Calculated properties

Task: estimate the RPBE result for Si3N4 (P63/m, #176) (β-Si3N4 type, [10-10] tension, other stress components relaxed) (remark: past the peak, where the crystal may have given way).
Answer: true tensile stress σ at ε = 21.9% 23.3 GPa

Q: What does DFT (PBEsol) give for intermetallic NiAl (Pm-3m, #221) ([111] tensile test at a constant confining pressure of 8 GPa, other stresses relaxed, stress and strain measured from the hydrostatically compressed state) (remark: past the first instability in r2SCAN)?
A: The true tensile stress σ at ε = 15% is 26.3 GPa, the true tensile stress σ at ε = 17.5% is 27.3 GPa, the true tensile stress σ at ε = 20% is 27.9 GPa, the true tensile stress σ at ε = 22.5% is 28.3 GPa, the true tensile stress σ at ε = 25% is 28.5 GPa and the true tensile stress σ at ε = 27.5% is 28.3 GPa.

Task: estimate the DFT (r2SCAN) result for GeTe (R3m) (polar rhombohedral structure, in tension along [0001], other stresses relaxed).
Answer: true tensile stress σ at ε = 8.8% 1.16 GPa, true tensile stress σ at ε = 10% 1.20 GPa, true tensile stress σ at ε = 11% 1.23 GPa, true tensile stress σ at ε = 12.5% 1.19 GPa and true tensile stress σ at ε = 15% 1.17 GPa

Q: What does DFT (PBEsol) give for Cu (Fm-3m) (in tension along [111], other stresses relaxed) (remark: past the first instability in r2SCAN)?
A: The true tensile stress σ at ε = 12.5% is 20.8 GPa, the true tensile stress σ at ε = 15% is 22.8 GPa, the true tensile stress σ at ε = 17.5% is 24.2 GPa, the true tensile stress σ at ε = 20% is 25.1 GPa, the true tensile stress σ at ε = 22.5% is 25.5 GPa and the true tensile stress σ at ε = 25% is 25.5 GPa.

Task: estimate the DFT (r2SCAN) result for Ir (Fm-3m, #225) ([111] tensile test at a constant confining pressure of 4 GPa, other stresses relaxed, stress and strain measured from the hydrostatically compressed state).
Answer: true tensile stress σ at ε = 1% 6.75 GPa, true tensile stress σ at ε = 2.5% 15.9 GPa, true tensile stress σ at ε = 5% 28.9 GPa and true tensile stress σ at ε = 7.5% 39.2 GPa

Task: estimate the DFT (PBEsol) result for the tungsten silicide WSi2 (I4/mmm, #139) (C11b, uniaxial tension along [001] superimposed on a constant 8 GPa hydrostatic pressure, remaining stresses relaxed, stress and strain zeroed at the hydrostatic state).
Answer: true tensile stress σ at ε = 1% 5.57 GPa, true tensile stress σ at ε = 2.5% 13.0 GPa, true tensile stress σ at ε = 5% 23.1 GPa and true tensile stress σ at ε = 7.5% 30.8 GPa

Q: What does DFT (r2SCAN) give for SiO2 (P3121, #152) (low-quartz structure, tension ∥ [10-11], all other σ_ij = 0) (remark: the indices depend on the axes' setting, which may be turned 180° about c from the usual one)?
A: The true tensile stress σ at ε = 12.5% is 15.6 GPa, the true tensile stress σ at ε = 15% is 21.1 GPa, the true tensile stress σ at ε = 17.5% is 26.6 GPa, the true tensile stress σ at ε = 20% is 32.0 GPa, the true tensile stress σ at ε = 22.5% is 37.2 GPa and the true tensile stress σ at ε = 25% is 41.9 GPa.

Q: What does DFT (r2SCAN) give for the calcium fluoride CaF2 (Fm-3m, #225) (CaF2-type, under uniaxial tensile stress along [111])?
A: The true tensile stress σ at ε = 1% is 0.90 GPa, the true tensile stress σ at ε = 2.5% is 2.15 GPa, the true tensile stress σ at ε = 5% is 3.92 GPa, the true tensile stress σ at ε = 7.5% is 5.20 GPa and the true tensile stress σ at ε = 10% is 6.12 GPa.

Task: estimate the RPBE result for AlN (P63mc) (wurtzite structure, under a constant hydrostatic pressure of 8 GPa, in tension along [0001], other stresses relaxed, stress and strain counted from the hydrostatic state).
Answer: true tensile stress σ at ε = 1% 3.24 GPa, true tensile stress σ at ε = 2.5% 8.34 GPa, true tensile stress σ at ε = 5% 17.1 GPa, true tensile stress σ at ε = 7.5% 25.6 GPa, true tensile stress σ at ε = 10% 33.4 GPa and true tensile stress σ at ε = 12.5% 39.8 GPa

Task: estimate the RPBE result for an ordered alloy formed by replacing 1 out of every 16 Si atoms with Pb in Si (Fd-3m, #227) (electrically neutral F-43m cell of Si15Pb, tensile test along [111], fully relaxed apart from the imposed strain).
Answer: true tensile stress σ at ε = 15% 14.8 GPa, true tensile stress σ at ε = 17.5% 14.6 GPa and true tensile stress σ at ε = 20% 13.3 GPa

Task: estimate the DFT (PBEsol) result for Al (Fm-3m, #225) (tensile axis ∥ [100], all other σ_ij = 0) (remark: past the first instability in r2SCAN).
Answer: true tensile stress σ at ε = 35% 13.4 GPa, true tensile stress σ at ε = 37.5% 13.4 GPa, true tensile stress σ at ε = 40% 13.4 GPa, true tensile stress σ at ε = 42.5% 13.2 GPa and true tensile stress σ at ε = 45% 13.0 GPa

Task: estimate the DFT (PBEsol) result for the molybdenum silicide MoSi2 (I4/mmm, #139) (C11b phase, strained along the (100) normal, no lateral cell relaxation) (remark: past the first instability in r2SCAN).
Answer: true tensile stress σ at ε = 18% 42.7 GPa, true tensile stress σ at ε = 21% 43.0 GPa, true tensile stress σ at ε = 24% 42.4 GPa and true tensile stress σ at ε = 27% 41.4 GPa